DFT results

r2SCAN+SOC run on Ti4MoIr3 [I4/mmm], neutral vacant Ir site (site 1 of 2), 32-atom cell finished: near-Fermi-level density of states (DOS, window half-width ≈ 0.4 eV) = 0.518 states/eV per atom
DFT-PBEsol run on Ti2Cr2Al7Ga5 [I-42m] finished: near-Fermi-level density of states (DOS, window half-width ≈ 0.4 eV) = 0.454 states/eV per atom, spin polarisation near the Fermi level = 6.55 %, maximum local spin moment = 1.775 Bohr magnetons
r2SCAN+D3(BJ) run on Sc8C3NS3 [R-3m], neutral vacant C site, 30-atom cell finished: near-Fermi-level density of states (DOS, window half-width ≈ 0.4 eV) = 0.376 states/eV per atom
DFT-r2SCAN run on MgInBi [Pnma] finished: near-Fermi-level density of states (DOS, window half-width ≈ 0.4 eV) = 0.216 states/eV per atom
OFR2 run on NiAs-type aluminium arsenide [P6_3/mmc], Ta incorporated on the Al sublattice, 1 in 18 finished: near-Fermi-level density of states (DOS, window half-width ≈ 0.4 eV) = 0.226 states/eV per atom
GAM run on TiNbZn4 [F-43m], neutral Ti-on-Nb antisite, 24-atom cell finished: near-Fermi-level density of states (DOS, window half-width ≈ 0.4 eV) = 1.011 states/eV per atom
DFT-HSE06 run on Pd3InAs [P1], Ge incorporated on the In sublattice (site 1 of 2), 1 in 6 finished: near-Fermi-level density of states (DOS, window half-width ≈ 0.4 eV) = 0.295 states/eV per atom
r2SCAN+D3(BJ) run on TaWS2Se2 [P3m1], neutral vacant Se site (next to 3 Ta), 24-atom cell finished: near-Fermi-level density of states (DOS, window half-width ≈ 0.4 eV) = 0.188 states/eV per atom
rev-vdW-DF2 run on PdGeS4 [P2/m] finished: near-Fermi-level density of states (DOS, window half-width ≈ 0.4 eV) = 0.135 states/eV per atom
r2SCAN+rVV10 run on La2PtCu3Al4 [C222], Sn incorporated on the Al sublattice (site 2 of 3), 1 in 12 finished: near-Fermi-level density of states (DOS, window half-width ≈ 0.4 eV) = 0.567 states/eV per atom
HISS run on La3Y5S8 [R-3m] finished: near-Fermi-level density of states (DOS, window half-width ≈ 0.4 eV) = 0.394 states/eV per atom
HSEsol run on Pd2In [C2/m] finished: near-Fermi-level density of states (DOS, window half-width ≈ 0.4 eV) = 0.248 states/eV per atom